{"compound": "wurtzite gallium nitride", "system": "substitutional cadmium impurity at the gallium site next to a substitutional manganese impurity at the gallium site (CdGa–MnGa), charge 0, spin 3/2, about Cs symmetry, nucleus: Mn with 4 N at 1.79 to 1.94 Å, part of the defect and with the most spin", "method": "PBEsol on HSE06 geometries", "remark": "not checked against measurements; the sign means little, as η is near 1", "⁵⁵Mn NQCC (eQV_zz/h) [MHz]": 63.9}